Calculated properties

When CsKAcBiTe$_4$ (P2/m) is calculated with DFT (r2SCAN), the mass per unit volume is 5.434 g/cc, the average nearest-neighbor distance is 3.372 angstrom, the a is 8.249 angstrom, the b-axis lattice constant is 4.760 angstrom, the cell length c is 9.131 angstrom and the interaxial angle β in the conventional cell is 107.6 °. We ran DFT (r2SCAN) on Y$_6$Au$_4$AlGa (I4/mmm) and found that its mass per unit volume is 8.483 g/cc, its average nearest-neighbor distance is 3.082 angstrom, its a is 5.072 angstrom, its cell length c is 21.58 angstrom, its mean nearest-neighbour (NN) distance of aluminum for a coordination number of 8 is 3.121 angstrom and its mean nearest-neighbour (NN) distance of gallium for a coordination number of 8 is 3.121 angstrom.